First-principles data

With PET-OMat-S (machine-learned potential), we obtain for In3Ga2N5 (R3m) an atomic volume of 14.4 A^3/atom.
Calculations on ScNbCo4 (F-43m) (biaxially strained by +2% in the (110) plane, cell otherwise fixed) with PBEsol+DMFT yield a largest lasting magnetic moment of any d shell in the paramagnetic regime of 0.284 Bohr magnetons, an instantaneous d-shell moment (maximum over sites) of 1.782 Bohr magnetons and a ratio of the quasiparticle effective mass to the band mass of 1.477.
Calculations on Ge3Te (P4/mmm) with DFT-PBEsol yield an incompressibility of 64 GPa.
Calculations on Co2AlSi (P4/mmm) with DFT-r2SCAN yield a frequency of the lowest Γ-point optical mode (negative values denote imaginary frequencies) of 204.5 cm-1.
Calculations on Al2CO (aluminium monoxycarbide) (P-4m2) with DFT (LDA) yield an effective mass of electrons of 0.26 mₑ.
Calculations on PdSiS3 (C2/m) (-2.25% [010] uniaxial strain) with r2SCAN+rVV10 yield a unit-cell edge length a of 14.03 Å, a unit cell dimension b of 3.326 Å, a cell length c of 9.193 Å, a mass density of 3.731 g/cm3, an average nearest-neighbor distance of 2.176 Å and a shortest Si–X distance (X in the first shell) of 2.136 Å.
With DFT-HSE06, we obtain for MnAlF5 (Immm) (+2.4% biaxial strain in the (100) plane, other dimensions held) a calculated bandgap energy of 5.90 eV.
With r2SCAN+D3(BJ)-ATM, we obtain for BeZn4Se5 (R3m) an atomic volume of 21.4 A^3/atom.
Calculations on HfZr5Ga3N3 (Cm) with PET-OMAD-S (machine-learned potential) yield an incompressibility of 140 GPa.
Calculations on Li2MgSnSe4 (I-4) with DFT-r2SCAN yield a directionally averaged hole effective mass (harmonic mean) of 0.603 mₑ.
With DFT-r2SCAN, we obtain for MgCd3S4 (P-43m) an atomic volume of 24.7 A^3/atom.
With DFT-HSE06, we obtain for B2NP (Pmc21) a calculated minimum vertical band gap of 1.885 eV and a directionally averaged hole effective mass (harmonic mean) of 0.327 mₑ.